First-principles data

We ran B2GP-PLYP-D3(BJ)//ωB97X-D3(BJ) on the gas-phase dissociative ionization e⁻ + TiMe → Ti⁺ + CH3 + 2 e⁻ (remark: not checked against measurements) and found that its thermochemical threshold energy at 0 K is 8.81 eV.